Pd7In (space group I4/mmm) by DFT-r2SCAN -> density of states at the Fermi level 1.21 per eV per atom
AuPSb₂ (space group Pmm2, no. 25) by DFT-r2SCAN -> density of states at the Fermi level 0.29 per eV per atom